Calculated properties

Ru6NiAl7 (R-3) by TM => density of states within about 0.4 eV of the Fermi level 0.688 states/eV per atom
ordered Sn0.25Si0.25Ge0.5 (P-3m1), (10-10) surface plane, 7.1-Å-thick slab passivated with hydrogen by r²SCAN => electron affinity 3.73 eV
K2NaGaI4 (P2/m), neutral vacant I site (next to 2 Ga, 3 K and 1 Na), 32 atoms/cell by HSE06 => mean outward shift of the defect site's first shell of neighbours -0.102 Å, largest shift of a host atom 0.762 Å
La2Pd2Pt4Ga (C2) by r²SCAN => mean distance from Pt to its 10 nearest neighbours 2.872 Å, mean distance from Pd to its 10 nearest neighbours 2.900 Å
WMnRu2 (Fm-3m), Hf on the W site, 1 in every 8 substituted by vdW-DF2 => density of states within about 0.4 eV of the Fermi level 0.687 states/eV per atom, spin polarisation near the Fermi level 26.57 %, net spin moment of the cell 34.74 μB, largest spin moment on one atom 3.357 μB
SrIn5 (F-43m), Ag on the In site (6-fold site), 1 in every 20 substituted by r²SCAN (remark: doubtful) => density of states within about 0.4 eV of the Fermi level 0.459 states/eV per atom
Y4AgIn (P4/mmm), Cu on the Ag site, 1 in every 4 substituted by LDA => density of states within about 0.4 eV of the Fermi level 1.214 states/eV per atom
TiWCo3Al3 (P-4m2), Cr on the W site, 1 in every 4 substituted by r²SCAN => lattice constant a 3.743 Å, lattice constant c 7.691 Å, mean distance from the doped site to its 12 nearest neighbours 2.640 Å, change in volume per atom -0.825 %
RhAu3Cu4 (C2/m), (100) surface, 10.0 Å film by N12 => work function 4.55 eV
MgCu2SiSe3Te (Cm), (010) surface, 8.2 Å film by HSE06 => calculated band gap 2.55 eV
La6NiSn2 (Fm-3m) by PET-OMat-S (machine-learned potential) => lowest optical phonon at the zone centre (negative if imaginary) 31.39 cm⁻¹
PtAgCu5Al (R3m), (11-20) surface, 10.4 Å film by r²SCAN => work function 4.78 eV